DFT results

- cation-codoped polar orthorhombic Hf0.5Zr0.5O2 containing Ga (3.12% of cation sites) and P (3.12% of cation sites), σ = 0, single SQS configuration, Hf15Zr15GaPO64: HSE06 on r2SCAN+rVV10 geometries (remark: not checked against measurements) theoretical band gap (counting any defect levels) 5.5 eV
- fluorinated wurtzite ZnO(10-10), with 11.9 F per nm², Cl atom (bonded to 2 Zn of the surface) of reacted SiH2Cl2 (split into ClFH2Si (with F from the slab, with no bond to the surface) and Cl (on Zn)), coverage 0.75 per nm²: r2SCAN ΔSCF on r2SCAN+rVV10 geometries (remark: its lab check passed, but had no case like this; the surface is metastable, as it has a lower form; other products may be lower) core-level Cl 2p3/2 binding energy (from the vacuum level of the adsorbate-free surface, calibrated to one measured line) 205.39 eV
- amorphous 2:3:1 indium-gallium-zinc oxide, O atom (bonded to 1 In and 2 Ga at 1.81 to 2.20 Å), quenched structure 4, no defects: r2SCAN with semicore states (remark: such values missed their lab check; a learned potential made the glass) quadrupole coupling C_Q of ¹⁷O 5.50 MHz
- gas-phase dissociative ionization e⁻ + Ti(OMe)3(OSiMe3) → Ti(OMe)2(OSiMe3)⁺ + OCH3 + 2 e⁻: B2GP-PLYP-D3(BJ)//ωB97X-D3(BJ) (remark: not checked against measurements) thermochemical threshold energy at 0 K 10.59 eV
- excess Ge atom in non-crystalline ZrO2, charge state +3, averaged over the lowest-energy site in each cell: r²SCAN (remark: a learned potential made the glass; charge or spin leaves the guest in some cells) Bader charge of Ge 2.05 e, net spin moment 1 μB
- bare, unpassivated (-111) surface of the monoclinic polymorph of HfO2, C atom (in C3H9Si; bonded to 3 H and Si; one of 3 alike) of reacted SiMe3F (split into C3H9Si (on O) and F (on Hf)), surface coverage 0.76 nm⁻²: r2SCAN ΔSCF on r2SCAN+rVV10 geometries (remark: its lab check passed, but had no case like this; other products may be lower) core-level C 1s binding energy (from the vacuum level of the adsorbate-free surface, calibrated to one measured line) 289.28 eV
- wet-etch step in which HF in water breaks the In-N bond of the InN cluster model In(NH2)2(NH3)-NHIn(NH2)2(NH3), 3 extra explicit H2O, [etchant] = 1 M, incoming ligand coordinates to the metal first: PBE0-D3(BJ)/SMD//B3LYP-D4 (remark: this method missed its lab check; includes the metal's uptake of water; the metal may hold too few waters; forms with a further bridge, which can be much lower, were left out) Gibbs energy of the reactant complex relative to the separated reactants (25 °C) -221.1 kJ/mol, Gibbs energy of the first transition state relative to the separated reactants (In-F forms, 25 °C) -196.6 kJ/mol, Gibbs energy of the intermediate relative to the separated reactants (with the bond whole and a new group other than water on the metal, 25 °C) -217.9 kJ/mol, Gibbs energy of the second transition state relative to the separated reactants (In-N breaks, 25 °C) -168.4 kJ/mol, Gibbs energy of the product complex relative to the separated reactants (25 °C) -196.7 kJ/mol
- the aqueous cleavage of the Si-O bond of SiF2-O in the ring SiF2O(SiH2O) (a cluster model of strained SiO2) by water (helped by H3PO4), 3 further explicit waters, etchant at 1 mol/L, associative path: ωB97M-V/C-PCM//B3LYP-D4 (remark: this method missed its lab check) Gibbs energy of the reactant complex relative to the separated reactants (25 °C) 29.3 kJ/mol, Gibbs energy of the intermediate relative to the separated reactants (adduct, 25 °C) -25.8 kJ/mol, Gibbs energy of the product complex relative to the separated reactants (25 °C) -106.9 kJ/mol
- bare rutile SnO2(110), etch step ClF3(g) → ClF2 (on 1 O) + F (on 1 Sn) (ClF3 breaking its Cl-F bond), 1.29 nm² cell: r2SCAN+rVV10 (remark: sensitive to the slab's thickness; charges from the smooth valence density) total Bader charge of the atoms that came from the gas (with the products adsorbed) -0.29 e
- hydroxylated β-Ga2O3(010) surface (5.8 terminal OH nm⁻², 5.8 bridging OH nm⁻²), reaction O-H* + Hf(NEtMe)4 → O-Hf(NEtMe)3* + HNEtMe (first ligand exchange), A = 1.37 nm² per surface cell: RPBE//r2SCAN+rVV10 (remark: r2SCAN+rVV10 missed its lab check on barriers; a barrierless path may exist; a lower path may exist; the path ends above the lowest product, and the step's own rise may be far lower) overall barrier (largest rise from any state to a later one, desorption included) 1.42 eV
- wurtzite aluminum nitride, C substitutional on Al, total spin moment of 0 μB in the +1 charge state and 1 μB in the 0 charge state: HSE mass-weighted displacement ΔQ between the charge states (+1/0) 3.69 amu^½ Å, largest displacement of an atom between the charge states (+1/0) 0.63 Å
- h-boron nitride, Si substitutional on B next to a Be substitutional on B, at the measured lattice, charge +1, spin 1/2, about C1 symmetry, nucleus: N with 3 B at 1.42 to 1.45 Å, 2.45 Å from the atom with the most spin: r2SCAN on HSE06 geometries quadrupole coupling eQVzz/h of ¹⁴N -0.57 MHz, net spin on the atom (in its Voronoi cell) 0.045 electrons